First-principles data

| formula | space group | system | functional | remark | result |
|---|---|---|---|---|---|
| tetragonal SnGaAg$_2$Se$_4$ | I-4 | - | PBEsol | - | electronic density of states near the Fermi level (within about 0.4 eV) 0.305 states/eV per atom |
| Fr2ZnTe2 | C2/c | neutral Zn vacancy, 30-atom cell, from the pure elements | r2SCAN+D3(BJ)-ATM | doubtful: it includes the strain energy of another functional's geometry | E$_{form}$ 2.73 eV |
| cubic Pt$_7$Cr | Fm-3m | - | HSE06 | doubtful: the cells may be in different spin or electronic states, so their differences needn't come from the stated change | spin polarization P close to the Fermi level 12.69 % |
| normal spinel SnMg$_2$O$_4$ | - | - | r²SCAN | - | calculated E$_{gap}$ 2.70 eV |
| orthorhombic CdSiN$_2$ | Pna2$_1$ | carbon at the nitrogen position (site 2 of 2), 1 out of 16 | HSE06 | doubtful: it includes the strain energy of another functional's geometry | substitutional energy 3.51 eV |
| triclinic Fe$_{10}$O$_{11}$ | P-1 | cobalt at the iron position (site 3 of 5), 1 out of 20 | PBEsol | not the ground state | electronic density of states near the Fermi level (within about 0.4 eV) 0.732 states/eV per atom; spin polarization P close to the Fermi level -59.78 %; total spin magnetic moment of the cell 82.79 Bohr magnetons; highest spin moment of any atom 3.647 Bohr magnetons |
| monoclinic ZrSi$_2$C$_3$ | Cm | - | PBEsol | - | V/N 12.1 Å³/atom |
| Pt2PdSi4 | R-3m | - | PBEsol | - | E$_f$ -0.54 eV atom⁻¹ |
| La3In2Ga2 | C2/m | (010) surface, 10.4 Å film | HSE12 | doubtful: it includes the strain energy of another functional's geometry | surface energy 0.98 J/m² |
| orthorhombic Mg$_2$CaAsP | Cmmm | - | LDA | doubtful: the gap is so narrow that the bands may be inverted | electron effective mass 0.33 m₀ |
| tetragonal VK$_2$FCl$_4$ | P4/mmm | hafnium at the vanadium position, 1 out of 4 | PBEsol | doubtful: two programs disagree under PBEsol | substitutional energy -3.02 eV |
| tetragonal Os$_2$YSi$_2$ | I4/mmm | (100) facet, 8.2 Å thin film | r²SCAN | - | surface energy 2.60 J/m² |
| monoclinic SnPb$_4$Se$_4$Te | Cm | (010) facet, 6.5 Å thin film | HSE06 | - | average nearest-neighbor distance 2.766 angstrom; film thickness (nucleus to nucleus) 4.507 angstrom; minimum interatomic distance 2.522 angstrom |
| CdSn5Te6 | C2/m | neutral Cd interstitial, 36-atom cell | HSE06 | - | calculated HOMO-LUMO gap 0.000 eV |
| tetragonal ZnAuMg$_6$ | I4/mmm | (100) facet, 9.1 Å thin film | HSE06 | doubtful: it includes the strain energy of another functional's geometry | surface energy 0.75 J/m² |
| ZrRh2Cu | P4/mmm | neutral Rh vacancy, 32-atom cell | HSE06 | doubtful | electronic density of states near the Fermi level (within about 0.4 eV) 0.414 states/eV per atom |